First-principles data

Calculations on C at the (10-12)[1-210] symmetric tilt grain boundary in hcp Ru (substituting for Ru 1.3 Å from the boundary plane, one solute atom per 0.69 nm²) with DFT-r2SCAN (remark: this method missed its lab check; the solute relaxes over 1 Å off that site) yield an energy change on moving the solute from an interstitial site in bulk Ru to the segregation site of 0.81 eV.